LAK on r2SCAN geometries gives an O atom (bonded to 1 In, 1 Ga and 2 Zn; to 1 Ga and 2 Zn without the defect; 3.00 Å from the defect) at an O vacancy (charge 0; the missing O was bonded to 2 Ga and 2 Zn; nearest metals Ga at 1.5 Å, Zn at 1.8 Å, Zn at 1.9 Å, Ga at 2.4 Å and Zn at 3.5 Å) in amorphous InGaZnO₄ generated with a cooling rate of 3 K/ps (remark: such values missed their lab check; a learned potential made the glass) a quadrupole coupling C_Q of ¹⁷O of 3.07 MHz.